Calculated properties

At the DFT-LDA level, rhombohedral scandium zinc aluminum oxide ScZnAlO4(11-20) surface (space group R3m) (8.0-Å-thick slab) shows a CBM depth below vacuum of 3.00 eV. At the PBE+D3(BJ) level, a sheet of In2SeS (space group Cm) (2 layers) shows a CBM depth below vacuum of 4.64 eV. As measured, TiO2 (rutile, P42/mnm) has an electron affinity of 4 eV (single crystal, vacuum-reduced n-type, derived using Au work function 4.9 eV, Au Schottky barrier height). At the rVV10 level, rutile titanium dioxide(110) surface (6.4-Å-thick slab) shows a CBM depth below vacuum of 5.17 eV. According to DFT (PBEsol), orthorhombic indium gallium nitride InGa2N3(110) surface (space group Cmc21) (9.9-Å-thick slab) has a CBM depth below vacuum of 4.47 eV. According to PBE0@PBE, orthorhombic HZO(010) surface (space group Pmmn) (5.4-Å-thick slab) has a CBM depth below vacuum of 1.16 eV. According to rev-vdW-DF2, a sheet of InOBr (space group Pmmn) (1 layer) has a CBM depth below vacuum of 5.10 eV. According to DFT (PBE), trigonal magnesium cadmium zinc oxide Mg2CdZnO4(11-20) surface (space group P3m1) (8.4-Å-thick slab) has a CBM depth below vacuum of 4.10 eV. At the DFT (r2SCAN) level, the (110) surface of 3C-SiC (space group F-43m) (7.7 Å film, hydrogen-capped) shows a CBM depth below vacuum of 2.89 eV.